MnPtSe4 (C2/m), freestanding sheet, 1 layer by MACE-MPA-0 (machine-learned potential) (remark: not the ground state; doubtful: it includes the strain energy of another functional's geometry) → formation energy from the elements -0.39 eV per atom
Cs2UO4 (I4/mmm) by optPBE-vdW (remark: doubtful: it includes the strain energy of another functional's geometry) → formation energy from the elements -2.88 eV per atom [expt.: formation enthalpy -1928 kJ/mol (single crystal, 298.15 K, weighted average of three determinations, solution calorimetry)]
SrSnS2F (P4/nmm) by PET-MAD-S 1.6 (machine-learned potential) → formation energy from the elements -2.00 eV per atom
HfCu4Zn4 (I4/mmm) by N12 (remark: doubtful: it includes the strain energy of another functional's geometry) → formation energy from the elements -0.05 eV per atom
NaZr3O6 (Cm) by vdW-DF (remark: doubtful: it includes the strain energy of another functional's geometry) → formation energy from the elements -3.22 eV per atom
MoRuAl4 (Cmmm) by DFT (r2SCAN) → formation energy from the elements -0.39 eV per atom
Mg2Pb3S3Se2 (R-3m) by AM05 (remark: doubtful: it includes the strain energy of another functional's geometry) → formation energy from the elements -0.85 eV per atom
Cd4ZnSTe4 (Imm2) by hybrid DFT (HSE06) (remark: doubtful: it includes the strain energy of another functional's geometry) → formation energy from the elements -0.60 eV per atom
Mg2Mo3O8 (P63mc) by BEEF-vdW (remark: doubtful: this method may have relaxed the cell to another structure than the given one) → formation energy from the elements -2.22 eV per atom
TaTiSi (P4/mbm) by hybrid DFT (HSE06) → formation energy from the elements -0.74 eV per atom
Mg4CdTe5 (R3m) by DFT (r2SCAN) → formation energy from the elements -0.96 eV per atom
Sr3Li2AuSn3 (R32) by DFT (r2SCAN) → formation energy from the elements -0.66 eV per atom
Ti3NiAgAl (I4/mmm) by GAM (remark: doubtful: it includes the strain energy of another functional's geometry) → formation energy from the elements -0.04 eV per atom
AsSe2 (C2/m) by rev-vdW-DF2 → formation energy from the elements -0.08 eV per atom
Sc2CrH6 (Fm-3m) by DFT (LDA) (remark: doubtful: it includes the strain energy of another functional's geometry) → formation energy from the elements -0.72 eV per atom
Mg4Zn4TeSSe6 (Cm) by WC (remark: doubtful: it includes the strain energy of another functional's geometry) → formation energy from the elements -0.90 eV per atom